First-principles data

Compound & Functional & Remark & Shortest interfacial Cl–Rh bond, adsorbate Cl to surface Rh [Å] & Shortest interfacial B–Rh bond, adsorbate B to surface Rh [Å] & Shortest interfacial H–Rh bond, adsorbate H to surface Rh [Å] & Length of the longest Cl-B bond within the adsorbed species [Å] & Internal B-H bond length of the adsorbate [Å] \\
\hline
adsorbed BHCl2 on Rh(211) & rev-vdW-DF2 & some starts fell apart, so it may be short-lived & 2.44 & 2.13 & 1.75 & 1.88 & 1.34 \\